Calculated properties

Within r²SCAN+rVV10, initially bare cubic TaN(100), after adsorbing 20.8 H per nm² (0.77 nm² cell) (remark: a rebuilt layer, which a real surface needn't reach; from a provisional projection; r2SCAN+rVV10's magnetism here may be an artefact; the slab may be too thin; the starting surface has a lower form) is found to have a bond-averaged H-Ta ICOHP for added H atoms with Ta coordination number 2 of -2.44 eV and an ICOBI bond index of the H–Ta bonds, averaged over added H with Ta coordination number 2 of 0.39.